Simulation summary

DD-r2SCANH with spin-orbit coupling run on PbPtF6 (R-3, no. 148) finished: calculated band gap = 5.37 eV
PBE0 run on La2O2(SO4) (C2/c) finished: calculated band gap = 7.63 eV [experimental value: band gap 5.3 eV (monoclinic)]